Calculated properties

formula	symmetry	system	functional	remark	γ_surf [J m-2]
AgCd2AlSe4	#121	(101) surface plane	r²SCAN	may be polar	0.55
HgCd3O4	Pmn21	(230) surface	r²SCAN	perhaps lowered by a distortion	0.77
zinc-blende GaBi	-	(331) surface plane	RPBE	-	0.30
AgSb2S3Cl	P21/m	(10-3) surface	r²SCAN	-	0.25
Rb4HgP2	#166	(10-11) surface plane	r²SCAN	-	0.19
Gd3Ni7B2	P63/mmc	(10-13) surface	r²SCAN	-	1.73
PN5S3F2	#160	(02-21) surface plane	r2SCAN+rVV10	-	0.14
Sr2Mg(BO3)2	#12	(001) surface plane	r²SCAN	-	0.60
HfAs2	#62	(101) surface plane	r²SCAN	-	1.12
IrZn	#187	(20-21) surface plane	r²SCAN	-	1.96
ZnXe7I8F56	#12	(130) surface plane	r2SCAN+rVV10	-	0.16
MgZnSeS	R3m	(10-14) surface	r²SCAN	-	0.74
CsCl-type RhZn	-	(100) surface plane	r²SCAN	-	2.15
InAlBi2	#122	(102) surface plane	GGA-PBEsol	-	0.40
ErCo2Si2	I4/mmm	(104) surface, no spin	r²SCAN	-	2.06
Sm2Rh3Ge	R-3m	(10-11) surface	r²SCAN	-	1.55